First-principles data

GGA-PBEsol predicts that a single N adatom on the Ru(10-10) surface has a nearest-neighbour distance to Ru at the preferred adsorption site of 1.90 angstrom, a vertical distance above the outermost atom of the clean surface, at the minimum-energy site of 0.92 angstrom, a Bader charge at the most stable site of -0.84 e and a magnitude of the Hirshfeld atomic spin population N↑ − N↓ of the adatom at the minimum-energy site of 0.00 μB.